Calculated properties

crystal; system; method; remark; result
clean GaN(11-20) surface; "reaction AlCl3(g) → AlCl2* + Cl* (dissociative adsorption; AlCl2 goes to the N atom and Cl to the Ga atom) at two bonded surface atoms (bare Ga and bare N), in-plane supercell area of 1.14 nm²"; transition-state theory on rev-vdW-DF2//r2SCAN+rVV10; r2SCAN+rVV10 missed its lab check on barriers; "log10 of the rate constant of crossing the barrier in s⁻¹ (from the adsorbed state, 700 °C) 5.1; log10 of the rate constant of crossing the barrier in s⁻¹ (from the adsorbed state, 900 °C) 6.5; log10 of the rate constant of crossing the barrier in s⁻¹ (from the adsorbed state, 1100 °C) 7.5"
an isolated pair of neutral Ne and Y atoms; lowest electronic state found, classical scattering by the repulsive part of the potential, by centre-of-mass energy; scalar-relativistic PBE0; not checked against measurements; "momentum-transfer cross section (at 100 eV) 3.11 Å²; momentum-transfer cross section (at 300 eV) 1.78 Å²; momentum-transfer cross section (at 1000 eV) 0.891 Å²; momentum-transfer cross section (at 3000 eV) 0.402 Å²"
tetragonal rutile SnO₂; Hf incorporated on the Sn sublattice, charge 0, atom: O with 2 Sn at 2.05 to 2.07 Å and 1 Hf at 2.08 Å, 2.1 Å from the defect; r2SCAN ΔSCF; such values missed their lab check; "core-level O 1s binding-energy shift (relative to the perfect crystal) -0.14 eV; initial-state part of the O 1s shift (relative to the perfect crystal) -0.20 eV; final-state (screening) part of the O 1s shift (relative to the perfect crystal) 0.06 eV"
gaseous Hf(MeCp)Me(OMe); name: methoxo(methyl)(methylcyclopentadienyl)hafnium; ωB97M-V without VV10//ωB97X-D3(BJ); -; dipole moment 1.41 D